Simulation summary

1. monoclinic ordered BaN3Br0.5Cl0.5 (Pm, #6): mBEEF median energy of the optical transitions 8.354 eV
2. (10-10)-oriented hexagonal Nb2IrCo3 surface (P6_3/mmc, #194), 8.2 Å film: DFT-r2SCAN work function 4.23 eV
3. (010)-oriented monoclinic MnFe3Co surface (Cm, #8), 5.9 Å film: DFT-HSE06 (remark: doubtful) work function 4.75 eV
4. CoNi3Cu2, (0001) film, about 12 Å thick, with Pd for the outermost Ni: DFT-HSE06 (remark: doubtful: the run may have ended in a false, metastable or unconverged electronic or spin state) net magnetic moment 0.56 μB per atom
5. (100)-oriented monoclinic La4Pd2Ag5 surface (P2/m, #10), 22.1 Å film: PET-MAD-S 1.6 (machine-learned potential) surface energy 0.92 J/m²
6. (110)-oriented cubic ZrCu2Zn surface (Fm-3m, #225), 10.8 Å film: HSE12s density of states within about 0.2 eV of the Fermi level 0.342 states/eV per atom
7. trigonal KLiHgF6 (P312, #149): vdW-DF-cx volume 16.7 Å³ per atom
8. (11-20)-oriented trigonal InB2P2As surface (P3m1, #156), 3.5 Å film: DFT-HSE06 computed smallest direct gap 2.113 eV